Simulation summary

Formula  Symmetry  System  Functional  Remark  Result
amorphous InGaZnO4 generated with a cooling rate of 3 K/ps  -  O atom (of a hydroxyl; neighbours Zn at 1.94 Å (which has 4 O), In at 2.11 Å (5 O); H at 0.990 Å; 0.99 Å from the defect) at interstitial H (charge +1; as a hydroxyl; nearest metals Zn at 2.5 Å, In at 2.6 Å, Ga at 2.9 Å, Zn at 2.9 Å and Zn at 3.1 Å)  LAK with a full core hole on r²SCAN geometries  such values missed their lab check; a learned potential made the glass; includes a lasting rearrangement of the glass  shift of the onset of the O K-edge absorption (relative to the same atom without the defect) 1.64 eV; shift of the centroid of the O K-edge absorption (relative to the same atom without the defect) 0.96 eV
H/Si(100)-(2×1) at one H per dimer atom  -  reaction Si-H* + MoCl5 → Si-MoCl4* + HCl at a full inhibitor layer of butylphosphonic acid (bound by BuPO3H2 + H* → PC4H10O3* + H2; 5.1 per nm²), less one molecule per cell,, lateral cell area 1.18 nm², under 10 Pa of gas  transition-state theory on r²SCAN+rVV10  not checked against measurements; a higher saddle may lie on the way; an unconfirmed saddle; the separated products may be too high; with estimated vibrations  log10 of the net rate per site in s⁻¹, ignoring competing reactions (250 °C) -22.2; log10 of the net rate per site in s⁻¹, ignoring competing reactions (400 °C) -17.2; log10 of the net rate per site in s⁻¹, ignoring competing reactions (550 °C) -14.1
reaction of H3O⁺(aq) with the SiBN model cluster Si(NH2)3-NHBH2 that hydrolyzes the Si–N bond  -  1 M etchant, 3 more waters treated explicitly, associative channel, distinct from the lowest-lying path found  ωB97M-V/SMD//B3LYP-D4  this method missed its lab check; ωB97M-V's Si-N barriers are far below those from measured etch rates  Gibbs energy barrier at 25 °C (largest rise from the reactants or any minimum reached first) 130.5 kJ/mol
gas-phase reaction [CrO2Cl2]2 → 2 CrO2Cl2  -  -  r²SCAN-D4//PBE0-D3(BJ)  not checked against measurements; the dimer is a loose pair  dissociation enthalpy at 298 K 7.3 kJ/mol
thermal ALD of Ru on Ru(0001) from Ru(dmbd)(CO)3, then N2H4  -  doses: 10 Pa for 2 s then 100 Pa for 10 s, with 5 s purges, dmbd: 2,3-dimethylbutadiene  a mean-field microkinetic model on rev-vdW-DF2 (worse than guessing on published processes)  this model missed its lab check; the model has no sink for the precursor's carbon, so any that stays limits growth; no growth of Ru, with solid C favoured; that may be false, as this functional puts deposition too far uphill  net Ru growth per cycle (200 °C) 0.00 atoms/nm²
a-HfO2 slab with 6.7 surface OH per nm²  -  reaction [C4H4N]* + HfCp(NMe2)3 → NMe2* + [C4H4N]Hf(C5H5)(NMe2)2 (HfCp(NMe2)3 = (cyclopentadienyl)tris(dimethylamido)hafnium) at a full inhibitor layer of pyrrole (bound by pyrrole + OH* → C4H4N* + H2O; 3.3 per nm²), less one molecule per cell,, lateral cell area 1.19 nm², under 10 Pa of gas  transition-state theory on HSE06-D3(BJ)//r²SCAN+rVV10  not checked against measurements; one patch of a glass that a learned potential made; with estimated vibrations  Arrhenius activation energy of desorption of the gaseous product (250 °C) 1.30 eV; log10 of the rate constant of desorption of the gaseous product in s⁻¹ (250 °C) 7.8
beta-Si3N4  -  As_N defect, N site with Si coordination number 3 and average bond distance 1.74 Å, supercell moment 1 μB for charge -1, 0 μB for charge -2, metastable atomic arrangement for charge -2  HISS  one charge is never the lowest (negative U); such barriers missed their lab check, and real ones can be far lower  classical capture barrier from the configuration-coordinate curves (electron capture at charge -1) 0.13 eV; Marcus capture barrier (electron capture at charge -1) 0.13 eV; Marcus capture barrier (hole capture at charge -2) 2.38 eV
C  #227  fully relaxed (111)[-1-12] shear deformation  HSE06 on r²SCAN geometries  on a coarse k-mesh that may miss the band edges  band gap (at r2SCAN's highest stress) 0.84 eV
unsupported (100) nanosheet of 12 cation layers taken from cubic rock-salt AlN (Fm-3m)  -  clean slab  r²SCAN+rVV10  not checked against measurements  mean bond length in cation layer 1 (counted from the surface, mean of both faces) 2.011 Å; mean bond length in cation layer 2 (counted from the surface, mean of both faces) 2.022 Å; mean bond length in cation layer 3 (counted from the surface, mean of both faces) 2.014 Å; mean bond length in cation layer 4 (counted from the surface, mean of both faces) 2.015 Å; mean bond length in cation layer 5 (counted from the surface, mean of both faces) 2.015 Å; mean bond length in cation layer 6 (counted from the surface, mean of both faces) 2.015 Å
the reaction Zn(C2H5)(acac)* → Zn(acac)* + C2H5* on Rh(111)  -  acac: acetylacetonate  harmonic transition-state theory on optB88-vdW//rev-vdW-DF2  the same calculation in rev-vdW-DF2 missed its lab check on barriers  log10 of the forward rate constant in s⁻¹ (200 °C) 12.6; log10 of the forward rate constant in s⁻¹ (300 °C) 12.6; log10 of the forward rate constant in s⁻¹ (400 °C) 12.6; log10 of the backward rate constant in s⁻¹ (300 °C, per site at unit coverages) 10.6; log10 of the reaction probability per collision from the gas (300 °C) 0.0
amorphous Ga-Zn oxide (Ga:Zn = 2:1)  -  Ga atom (bonded to 4 O at 1.79 to 1.95 Å), defect-free, quenched sample 1  LAK on r²SCAN geometries  such values missed their lab check; a learned potential made the glass  quadrupole coupling C_Q of ⁷¹Ga 15.5 MHz
the bcc Mo(110) / Sc-terminated CrB-type ScSi(010) junction  -  listed from the bottom up, matched at 12:6 surface cells, strained by up to 1.7%, close-packed rows parallel  RPBE  the same calculation in r2SCAN missed its lab check; an idealized interface  work of adhesion (between the lower Mo and the upper ScSi) 2.15 J/m²
interstitial O in amorphous In-Ga-Zn oxide (In:Ga:Zn = 1:2:1)  -  at a site where it rests at charge 0 as a peroxide ion, with O bonded to Ga at 1.91 Å, Ga at 2.11 Å, and O bonded to Ga at 1.95 Å, Zn at 2.03 Å  DD-PBE0  a learned potential made the glass; not checked against measurements, and a related check on crystals missed; a single hole may be bound too weakly; one site in one model; includes a lasting rearrangement of the glass  effective correlation energy U -1.15 eV
(0001) surface of GaN with hydrogen coverage outside the reaction site and a single scandium atom in the nearest like top-layer position not bonded to that site  -  reaction NH2* + H* → NH3(g) (recombinative desorption) at two neighbouring top atoms (Ga-NH2 and Ga-H), H on 3 of every 4 surface atoms, 1.05 nm² slab cell  HSE06-D3(BJ)//r²SCAN+rVV10  not checked against measurements; the surface rearranged as it relaxed  reaction energy (to the separated products) 3.07 eV; reaction energy (to the adsorbed products, before desorption) 2.04 eV; desorption energy of the gaseous product 1.03 eV
adsorbate-free In0.25Ga0.75N(10-10)  -  reaction NH3(g) → NH2* + H* (dissociative adsorption; NH2 goes to the Ga atom and H to the N atom) at two bonded surface atoms (bare Ga and bare N), surface cell area 1.39 nm²  r²SCAN+rVV10  one random arrangement of the alloy  Bader charge of the reacting Ga atom at the transition state 1.67 e; Bader charge of the reacting H atom at the transition state 0.49 e
Si3H8 adsorbed on the Si-terminated NbSi2(10-12) surface  -  -  r²SCAN+rVV10//rev-vdW-DF2  the same calculation in rev-vdW-DF2 missed its lab check on binding energies; some starts fell apart, so it may be short-lived  harmonic free energy of adsorption at 10 Pa (200 °C) -0.19 eV; harmonic free energy of adsorption at 10 Pa (300 °C) 0.12 eV; harmonic free energy of adsorption at 10 Pa (400 °C) 0.42 eV